Simulation summary

We ran DFT (PBEsol) on Pb2GeSi5 (Cm) (-3% uniaxial strain along [010], other dimensions held) and found that its density of states within about 0.2 eV of the Fermi energy is 0.086 states/eV per atom, its E$_{strained}$ − E$_{unstrained}$ is 7.617 meV per atom and its σ (uniaxial, tension positive) is -3.328 GPa.